[r2SCAN on r2SCAN+rVV10 geometries] hydroxylated anatase TiO2(001) at a terminal OH coverage of 4.7 nm⁻², C atom (in C5H9N2, which has no bond to the surface; bonded to 3 H and N; one of 2 alike) of reacted 1,3-dimethylimidazol-2-ylidene (turned into C5H9N2 (with H from the slab, with no bond to the surface)), surface coverage 0.78 nm⁻² (remark: the real surface's full reconstruction is left out; other products may be lower): atoms-in-molecules (AIM) charge on C in the ground state = 0.31 e, QTAIM charge of C in the presence of the core hole, including the hole's charge = -0.75 e, adsorbate Bader electron gain in the core-hole state (overstates charge transfer) = 0.08, range of initial-state C 1s core-level shifts among like atoms (max − min) = 0.33 eV